Task: estimate the PBEsol result for Zr₄AlN₃ (zirconium aluminum nitride) [P6₃/mmc, hexagonal].
Answer: DOS within ~0.4 eV of EF 0.263 states/eV per atom

Q: What does PBEsol give for a neutral C vacancy defect (next to 6 Ti) in Ti₃WAl₂C₂ (titanium tungsten aluminum carbide) [P3m1, trigonal] (32-atom supercell)?
A: The DOS within ~0.4 eV of EF is 0.484 states/eV per atom.

Task: estimate the PBEsol result for a neutral Fe-on-Cu antisite in Sr₃Cu₂Fe₂As₄ (strontium copper iron arsenide) [P3̄m1, trigonal] (33-atom supercell).
Answer: DOS within ~0.4 eV of EF 0.639 states/eV per atom, near-EF spin polarization -47.53 %, total spin magnetic moment of the cell 16.08 μB and largest atomic spin magnetic moment 2.384 μB

Q: What does mBEEF give for Nb₃Ir intermetallic [Pm3̄n, cubic]?
A: The DOS within ~0.4 eV of EF is 0.705 states/eV per atom.

Task: estimate the r2SCAN result for In on the Ga site in Fe₄GaAl₅ intermetallic [P4/mmm, tetragonal] (1-in-4 replacement) (remark: doubtful).
Answer: DOS within ~0.4 eV of EF 0.506 states/eV per atom, near-EF spin polarization -30.77 %, total spin magnetic moment of the cell 15.56 μB and largest atomic spin magnetic moment 2.548 μB

Q: What does PBEsol give for Mg on the Ca site in CaYAu₂Ga₄ intermetallic [Amm2, orthorhombic] (1-in-4 replacement)?
A: The DOS within ~0.4 eV of EF is 0.287 states/eV per atom.

Task: estimate the PBEsol result for Se substituting for S (next to 3 Cu and 1 Ge) in Cu2GeS3 [Imm2] (1 in 15).
Answer: DOS within ~0.4 eV of EF 0.149 states/eV per atom

Task: estimate the LAK result for La₃InGa intermetallic [Fmmm, orthorhombic].
Answer: DOS within ~0.4 eV of EF 0.764 states/eV per atom

Task: estimate the r2SCAN result for Hf substituting for Y (next to 3 S, 1 Se and 2 Si) in Y4SiSeS2 [P2/m] (1 in 16).
Answer: DOS within ~0.4 eV of EF 0.333 states/eV per atom

Task: estimate the PBEsol result for I1 Pt6 Te7 [Cm, monoclinic] (two dopants in close proximity).
Answer: DOS within ~0.4 eV of EF 0.350 states/eV per atom

Q: What does r2SCAN+SOC give for Bi substituting for Ge (site 4 of 4) in SnGe [Cm] (1 in 16)?
A: The DOS within ~0.4 eV of EF is 0.200 states/eV per atom.

Task: estimate the BEEF-vdW result for Ag on the Y site (8-fold site) in Mn5Si3-type Y₅Si₃ (1-in-30 replacement).
Answer: DOS within ~0.4 eV of EF 0.644 states/eV per atom

Q: What does PBEsol give for Si on the Al site in YPt₄Ga₂Al intermetallic [R3̄m, rhombohedral] (1-in-4 replacement)?
A: The DOS within ~0.4 eV of EF is 0.298 states/eV per atom.

Task: estimate the LDA result for MgYCu₄ intermetallic [F4̄3m, cubic].
Answer: DOS within ~0.4 eV of EF 0.443 states/eV per atom

Task: estimate the LDA result for a substitutional Hf atom in Au (1-in-27 replacement).
Answer: DOS within ~0.4 eV of EF 0.370 states/eV per atom

Q: What does BEEF-vdW give for Nb on the Sc site in rock-salt ScSe (1-in-16 replacement)?
A: The DOS within ~0.4 eV of EF is 0.685 states/eV per atom.

Q: What does HSE06 give for Bi on the Ge site (5-fold site) in Y₂TaPt₄Ge₃ (yttrium tantalum platinum germanide) [C222, orthorhombic] (1-in-9 replacement)?
A: The DOS within ~0.4 eV of EF is 0.385 states/eV per atom.

Q: What does r2SCAN give for La₂Co₅B₄ (lanthanum cobalt boride) [Fmmm, orthorhombic]?
A: The DOS within ~0.4 eV of EF is 0.431 states/eV per atom.

Task: estimate the PBEsol result for a neutral Pd-on-Sc antisite in Mg₂Sc₂Pd intermetallic [I4/mmm, tetragonal] (25-atom supercell) (remark: doubtful: the average over energy may be far from the value at the Fermi level itself, and can even change the other way).
Answer: DOS within ~0.4 eV of EF 0.682 states/eV per atom

Task: estimate the r2SCAN result for Zn on the Ca site in CaCu₂O₃ (calcium copper oxide) [Pmmn, orthorhombic] (1-in-8 replacement).
Answer: DOS within ~0.4 eV of EF 0.275 states/eV per atom

Q: What does HSE06 give for a neutral Bi-on-Y antisite (site 1 of 2) in Y₈Sn₅Bi intermetallic [I4̄, tetragonal] (28-atom supercell)?
A: The DOS within ~0.4 eV of EF is 0.366 states/eV per atom.

Task: estimate the LDA result for a neutral Rh vacancy defect in Ca₂Rh₆B (calcium rhodium boride) [Fm3̄m, cubic] (36-atom supercell).
Answer: DOS within ~0.4 eV of EF 0.873 states/eV per atom

Q: What does PBEsol give for Nb on the Ta site in HfTaFe₄ intermetallic [F4̄3m, cubic] (Nb doping level: 12.5%)?
A: The DOS within ~0.4 eV of EF is 1.095 states/eV per atom, the near-EF spin polarization is -19.13 %, the total spin magnetic moment of the cell is 45.47 μB and the largest atomic spin magnetic moment is 1.633 μB.

Task: estimate the HSE06 result for Hf₃Se (hafnium selenide) [Cmcm, orthorhombic].
Answer: DOS within ~0.4 eV of EF 0.463 states/eV per atom